When the reaction Ni(CO)4 → Ni(CO)3* + CO* (dissociative adsorption) on bare Cu(111) facet (0.88 nm² surface cell) is calculated with transition-state theory on r2SCAN+rVV10 (remark: this method missed its lab check on barriers), the log10 of the rate constant of crossing the barrier in s⁻¹ (from the adsorbed state, 100 °C) is 11.8, the log10 of the rate constant of crossing the barrier in s⁻¹ (from the adsorbed state, 200 °C) is 12.0, the log10 of the rate constant of crossing the barrier in s⁻¹ (from the adsorbed state, 300 °C) is 12.1 and the log10 of the rate constant of crossing the barrier in s⁻¹ (from the adsorbed state, 400 °C) is 12.2.
When the reaction Si-H* + FeCp2 → Si-Fe(C5H5)* + CpH (ligand exchange on a hydrogen-ended surface) on Si(100)-(2×1)-H with singly H-terminated dimer atoms (1.18 nm² surface cell) is calculated with transition-state theory on r2SCAN+rVV10 (remark: not checked against measurements; a spin crossing wasn't calculated; the products lie above the transition state), the log10 of the rate constant of crossing the barrier in s⁻¹ (from the adsorbed state, 100 °C) is -14.5, the log10 of the rate constant of crossing the barrier in s⁻¹ (from the adsorbed state, 200 °C) is -8.7, the log10 of the rate constant of crossing the barrier in s⁻¹ (from the adsorbed state, 300 °C) is -4.8 and the log10 of the rate constant of crossing the barrier in s⁻¹ (from the adsorbed state, 400 °C) is -2.1.
We ran transition-state theory on ωB97M-V//r2SCAN+rVV10 on the reaction F* + H* → HF(g) (recombinative desorption) at the two atoms of one dimer (C-F and C-H) on otherwise H-passivated diamond(001)-2×1 (1.01 nm² surface cell) (remark: r2SCAN+rVV10 missed its lab check on barriers) and found that its log10 of the rate constant of crossing the barrier in s⁻¹ (700 °C) is -3.4, its log10 of the rate constant of crossing the barrier in s⁻¹ (900 °C) is -0.2 and its log10 of the rate constant of crossing the barrier in s⁻¹ (1100 °C) is 2.0.
When the reaction O-H* + SiH3(NiPr2) → O-SiH3* + HNiPr2 (first ligand exchange) on GaAs(110) with adsorbed OH (one per top Ga) and H (one per top As) (1.35 nm² surface cell) is calculated with transition-state theory on ωB97M-V//r2SCAN+rVV10 (remark: r2SCAN+rVV10 missed its lab check on barriers), the log10 of the rate constant of crossing the barrier in s⁻¹ (from the adsorbed state, 100 °C) is 2.5, the log10 of the rate constant of crossing the barrier in s⁻¹ (from the adsorbed state, 200 °C) is 4.6, the log10 of the rate constant of crossing the barrier in s⁻¹ (from the adsorbed state, 300 °C) is 6.0 and the log10 of the rate constant of crossing the barrier in s⁻¹ (from the adsorbed state, 400 °C) is 7.0.
When the etch step (*Ge)2(*GeH)Ge(OH) + H2O(g) + H2O(g) → (*Ge)(*GeH)Ge(OH)2 + *GeH + H2O(g) (H2O breaking the Ge-Ge back bond, with a second H2O as the proton's relay) on H/Ge(100)-(2×1) with H-Ge-Ge-H dimers (1.28 nm² surface cell) is calculated with transition-state theory on HSE06-D3(BJ)//r2SCAN+rVV10 (remark: r2SCAN+rVV10 missed its lab check on barriers), the log10 of the rate constant of crossing the barrier in s⁻¹ (from the adsorbed state, 25 °C) is -20.8, the log10 of the rate constant of crossing the barrier in s⁻¹ (from the adsorbed state, 250 °C) is -7.0 and the log10 of the rate constant of crossing the barrier in s⁻¹ (from the adsorbed state, 600 °C) is 0.4.
When the reaction O-H* + ZnEt2 → O-ZnEt* + C2H6 (first ligand exchange) on monoclinic ZrO2(001) bearing 7.5 bridging OH per nm² (hydroxylated) (1.07 nm² supercell) is calculated with transition-state theory on HSE06-D3(BJ)//r2SCAN+rVV10 (remark: r2SCAN+rVV10 missed its lab check on barriers), the log10 of the rate constant of crossing the barrier in s⁻¹ (from the adsorbed state, 100 °C) is 6.0, the log10 of the rate constant of crossing the barrier in s⁻¹ (from the adsorbed state, 200 °C) is 7.4, the log10 of the rate constant of crossing the barrier in s⁻¹ (from the adsorbed state, 300 °C) is 8.3 and the log10 of the rate constant of crossing the barrier in s⁻¹ (from the adsorbed state, 400 °C) is 8.9.
When the reaction O-Sn(NMe2)3* + O3 → O-Sn(NMe2)2(NMeCH2-OOOH)* (oxidant's insertion; following O-H* + Sn(NMe2)4 → O-Sn(NMe2)3* + HNMe2; the grafted Sn is bonded to one O and one OH of the surface) on hydroxylated rutile SnO2 (110) surface with terminal and bridging OH densities of 4.7 and 4.7 nm⁻² respectively (1.29 nm² surface cell) is calculated with transition-state theory on r2SCAN+rVV10 (remark: not checked against measurements; one determinant describes ozone poorly; sensitive to the slab's thickness; the starting surface has a lower form), the log10 of the rate constant of crossing the barrier in s⁻¹ (from an intermediate, 100 °C) is 8.3, the log10 of the rate constant of crossing the barrier in s⁻¹ (from an intermediate, 200 °C) is 9.0, the log10 of the rate constant of crossing the barrier in s⁻¹ (from an intermediate, 300 °C) is 9.4 and the log10 of the rate constant of crossing the barrier in s⁻¹ (from an intermediate, 400 °C) is 9.7.
We ran transition-state theory on rev-vdW-DF2//r2SCAN+rVV10 on the reaction CH3* + H* → CH4(g) (recombinative desorption) at two bonded surface atoms (Ga-CH3 and N-H) on otherwise clean GaN(10-10), with one Si atom in the nearest like top site that isn't bonded to the site (1.32 nm² cell) (remark: r2SCAN+rVV10 missed its lab check on barriers) and found that its log10 of the rate constant of crossing the barrier in s⁻¹ (700 °C) is 1.8, its log10 of the rate constant of crossing the barrier in s⁻¹ (900 °C) is 3.7 and its log10 of the rate constant of crossing the barrier in s⁻¹ (1100 °C) is 5.1.